Simulation summary

With r2SCAN meta-GGA, we obtain for a Ga atom (bonded to 4 O; 2.78 Å from the defect) at interstitial H (charge -1; as H on metal; nearest metals In at 1.8 Å, Ga at 2.8 Å, In at 3.1 Å, In at 3.1 Å and Zn at 3.2 Å) in amorphous InGaZnO4 of low density (4.75 g/cm³) (remark: not checked against measurements; a learned potential made the glass; usually not the lowest form at this charge; without the cell's charged background, about 0.2 eV higher per unit of positive charge; with the core hole its sign may differ) a ΔEB(Ga 1s, initial state) with respect to the pristine-film Ga average of -0.65 eV and an initial-state gallium 1s core-electron binding energy minus that of the same atom without the defect of -0.53 eV.